According to r2SCAN meta-GGA, MnRu3 [Pmmn] has a Mn 3d orbital occupancy per atom of 5.6, a DOS-weighted average of E − EF over occupied Mn 3d states of -2.75 eV, a Ru 4d orbital occupancy per atom of 7.2 and a DOS-weighted average of E − EF over occupied Ru 4d states of -3.03 eV.
According to r2SCAN+rVV10, CsRbAgBi [P21/m] has an E_f of -0.41 eV/atom.